Computed values

[WC] BaVF6 (R-3), (11-20) surface, 3.7 Å film (remark: doubtful: it includes the strain energy of another functional's geometry): γ_surf = 0.27 J m-2
[r2SCAN+D3(BJ)-ATM] Ag3AsS4 (Pmn21), (100) surface, 15.5 Å film: γ_surf = 0.44 J m-2
[DFT-PBEsol] (110)-oriented Al₅Ir₄Pt surface (#123), 8.3 Å thick layer: γ_surf = 2.23 J m-2
[PET-OMAD-S (machine-learned potential)] (010)-oriented AgSnTe₃Y surface (#11), 8.5 Å thick layer: γ_surf = 0.42 J m-2